Task: estimate the r²SCAN+rVV10 result for a P atom occupying a N lattice site (site 3 of 4) in trigonal Ta3W3C2N4 in P3m1, trigonal (1 out of 16).
Answer: mean density of states in a window of roughly ±0.4 eV centred on EF 0.164 states/eV per atom